Calculated properties

Formula, Symmetry, Functional, Magnetic moment [μB per atom]
CuAl2SbO6, No. 33, r2SCAN+rVV10, 0.00